8-formula-unit perovskite CaTiO₃ cell containing 1 Ga and 1 Nb in place of Ti atoms, most favorable arrangement found, cell and ions relaxed, space group P1, pseudo-cubic axes with a ≤ b ≤ c, monodomain fixed-strain response at 0 K by PBEsol (remark: the same calculation in r2SCAN+rVV10 missed its lab check; functionals disagree on how polar it is; seems to include a switch that may be irreversible; the cell is polar, so this may be a frozen ferroelectric's response; r2SCAN+rVV10 overestimates undoped CaTiO3's permittivity) → permittivity between fields of ±1 MV/cm (along b) 160, polarization induced by 1 MV/cm (along b, in the stiffer sense) 10.68 μC/cm², energy density stored at 1 MV/cm (along b, in the stiffer sense) 4.10 J/cm³, polarization induced by 1 MV/cm (along b, in the softer sense) 17.56 μC/cm², energy density stored at 1 MV/cm (along b, in the softer sense) 4.94 J/cm³